orthorhombic Sr2ZnO3 in Immm; LDA; S-wave velocity of the polycrystalline material 3.287 km/s; Debye temperature from elastic constants 449.8 K
monoclinic Sr2ZnPbTe4 in P2/m; PBEsol; S-wave velocity of the polycrystalline material 1.510 km/s; Debye temperature from elastic constants 158.7 K
orthorhombic HfTi2Re in Immm; PBEsol; S-wave velocity of the polycrystalline material 2.598 km/s; Debye temperature from elastic constants 335.1 K
triclinic CsRb3TlBr5 in P1; PBEsol; S-wave velocity of the polycrystalline material 1.252 km/s; Debye temperature from elastic constants 121.4 K
orthorhombic Fe6Ga3Al2V in Immm; MACE-MPA-0 (machine-learned potential); S-wave velocity of the polycrystalline material 3.221 km/s; Debye temperature from elastic constants 466.2 K
Ba3Pt2AuAs3 in R32; HSE06; S-wave velocity of the polycrystalline material 1.847 km/s; Debye temperature from elastic constants 206.2 K
monoclinic Ag3Tl2BiO6 in C2/m; PBEsol; S-wave velocity of the polycrystalline material 1.549 km/s; Debye temperature from elastic constants 204.1 K
monoclinic YLu3Co4 in Cm; SevenNet-l3i5 (machine-learned potential) (remark: doubtful: it relaxed to a cell whose proportions differ from the given one's by over 8%); S-wave velocity of the polycrystalline material 1.322 km/s; Debye temperature from elastic constants 167.6 K
Sn4PbGeSi2 in I-4; PET-OMat-S (machine-learned potential); S-wave velocity of the polycrystalline material 2.194 km/s; Debye temperature from elastic constants 230.3 K
monoclinic ZnSbO2I in P21/m; HSE06 (remark: doubtful: it relaxed to a cell whose proportions differ from the given one's by over 8%); S-wave velocity of the polycrystalline material 1.506 km/s; Debye temperature from elastic constants 175.7 K
tetragonal HfInN2 in P4/mmm; PET-OMAD-S (machine-learned potential); S-wave velocity of the polycrystalline material 2.879 km/s; Debye temperature from elastic constants 416.6 K
rhombohedral Ti3NbCu2Al6 in R3m; PET-OMat-S (machine-learned potential); S-wave velocity of the polycrystalline material 4.420 km/s; Debye temperature from elastic constants 584.8 K
tetragonal Ti5Cu3 in P-4m2; PBEsol; S-wave velocity of the polycrystalline material 3.099 km/s; Debye temperature from elastic constants 425.0 K
monoclinic YInSc2Ga2N6 in Cm; HSE06; S-wave velocity of the polycrystalline material 3.746 km/s; Debye temperature from elastic constants 535.9 K
orthorhombic nickel digermanide (NiGe2) in Pnnm; PBEsol; S-wave velocity of the polycrystalline material 2.802 km/s; Debye temperature from elastic constants 376.8 K
monoclinic Cu4Si2S4TeSe in Cm; SevenNet-0 (machine-learned potential); S-wave velocity of the polycrystalline material 2.092 km/s; Debye temperature from elastic constants 259.2 K
Sr6In2GaSi3 in C2; MACE-MPA-0 (machine-learned potential); S-wave velocity of the polycrystalline material 2.328 km/s; Debye temperature from elastic constants 244.1 K
triclinic Cs3KGaI5 in P1; PBEsol; S-wave velocity of the polycrystalline material 1.083 km/s; Debye temperature from elastic constants 98.39 K
monoclinic Mg2Hg4Se5S in Cm; PBEsol (remark: doubtful: it relaxed to a cell whose proportions differ from the given one's by over 8%); S-wave velocity of the polycrystalline material 1.495 km/s; Debye temperature from elastic constants 166.7 K
Zn4Si3GeN8 in P1; PET-MAD-S 1.6 (machine-learned potential); S-wave velocity of the polycrystalline material 4.729 km/s; Debye temperature from elastic constants 713.2 K
monoclinic K2CaCd2Te4 in C2/m; PBEsol; S-wave velocity of the polycrystalline material 1.510 km/s; Debye temperature from elastic constants 155.1 K
Cs4Br2IClF4 in Amm2; PBEsol; S-wave velocity of the polycrystalline material 1.249 km/s; Debye temperature from elastic constants 133.6 K
monoclinic Mg2PtAuGa in C2/c; PBEsol; S-wave velocity of the polycrystalline material 2.160 km/s; Debye temperature from elastic constants 274.6 K
triclinic Ca2Ga4Se5S3 in P1; PET-MAD-S 1.6 (machine-learned potential); S-wave velocity of the polycrystalline material 2.256 km/s; Debye temperature from elastic constants 258.2 K
CsRb2KAu2Bi2 in Pm; MACE-MPA-0+D3(BJ) (machine-learned potential); S-wave velocity of the polycrystalline material 1.022 km/s; Debye temperature from elastic constants 101.8 K
Ga7P4As3 in R3m; PBEsol; S-wave velocity of the polycrystalline material 3.220 km/s; Debye temperature from elastic constants 384.3 K
tetragonal Fe4Al3GaGe4 in I4mm; SevenNet-l3i5 (machine-learned potential); S-wave velocity of the polycrystalline material 2.314 km/s; Debye temperature from elastic constants 318.9 K
Zn6Ta3VO16 in Cm; PBEsol; S-wave velocity of the polycrystalline material 2.475 km/s; Debye temperature from elastic constants 363.3 K
orthorhombic Al4TiGeO10 in Amm2; PBEsol; S-wave velocity of the polycrystalline material 4.980 km/s; Debye temperature from elastic constants 765.8 K
rhombohedral ordered Ga0.625Al0.375P in R3m; PBEsol; S-wave velocity of the polycrystalline material 3.798 km/s; Debye temperature from elastic constants 460.9 K
orthorhombic Pb2HfTiO6 in Imm2; r2SCAN; S-wave velocity of the polycrystalline material 2.478 km/s; Debye temperature from elastic constants 340.9 K
monoclinic KRbLaYTe2S2 in P2/m; HISS; S-wave velocity of the polycrystalline material 2.248 km/s; Debye temperature from elastic constants 229.3 K